DFT results

PBE run on Ga3Al2P4As (Imm2) (remark: doubtful) finished: mean electron effective mass = 0.38 m_e
PBE+D3(BJ) run on ordered Sb2Se0.5Te2.5 (Cm) finished: mean electron effective mass = 0.14 m_e
rev-vdW-DF2 run on BAs (P63/mmc), sheet, 2 layers finished: mean electron effective mass = 0.05 m_e
PBE run on In3Ga3SbP5 (P31m) finished: mean electron effective mass = 0.09 m_e
MS2 run on Ge2SnSiO8 (P-1) finished: mean electron effective mass = 0.24 m_e
PBE+D3(BJ) run on WMoS2Se2 (Pm) (remark: doubtful) finished: mean electron effective mass = 0.73 m_e
GLLB-SC run on Y3TlZnAs2P2 (Cmm2) finished: mean electron effective mass = 0.71 m_e
PBE run on BaSrZrTiO6 (F-43m) finished: mean electron effective mass = 0.58 m_e
PBE+D3(BJ) run on CsRb3As4O8 (Pm) (remark: doubtful: the k-points may have missed a band edge, or a crossing of bands) finished: mean electron effective mass = 2.99 m_e
PBEsol run on Pb5CdTe6 (C2/m) (remark: doubtful: the gap is so narrow that the bands may be inverted) finished: mean electron effective mass = 0.17 m_e
GLLB-SC run on ε-molybdic anhydride, 2D form, 2 layers thick finished: mean electron effective mass = 0.69 m_e
PBE+D3 run on ZnCdP2O6 (R3) finished: mean electron effective mass = 1.10 m_e